## thermal ALD of platinum on Pt(111) with PtF6 as the precursor, followed by NH3 and then H2, doses: 10 Pa for 2 s then 100 Pa for 10 s then 100 Pa for 10 s, with 5 s purges
a mean-field microkinetic model on r2SCAN+rVV10//rev-vdW-DF2 (worse than guessing on published processes) results
remark: this model missed its lab check; saturation is unsure, as dense layers rebuild the surface; self-limited growth
net Pt gain per ALD cycle at a substrate temperature of 100 °C: 4.2 atoms/nm²